Simulation summary

compound & space group & experiment & functional & result \\
\hline
Fe4Ni5S4 & I4/m, no. 87 & - & DFT-r2SCAN & computed energy gap 0.00 eV \\
MoTa35N18 & Cm, no. 8 & - & DFT-r2SCAN & shear modulus μ 157 GPa; E 401 GPa \\
PtCuKS3 & P63/mcm, no. 193 & - & DFT-r2SCAN & magnetization M 0.00 Bohr magnetons per atom \\
FeMnTi2 & Fm-3m, no. 225 & - & DFT-r2SCAN & compression modulus 57 GPa \\
AlO(OH) & R3m & AlO(OH) (boehmite, Cmcm): formation enthalpy = -995.5 kJ/mol (298.15 K) & vdW-DF-cx & heat of formation -2.38 eV per atom \\
CoNdSi & P213, no. 198 & - & r2SCAN+rVV10 & compression modulus 112 GPa \\
TiIn2ZnO6(001) surface & Pmmn, no. 59 & - & DFT-r2SCAN & VBM depth below vacuum 6.45 eV \\
Li6AcSb3 & Immm & - & r2SCAN+rVV10 & magnetization M 0.00 Bohr magnetons per atom \\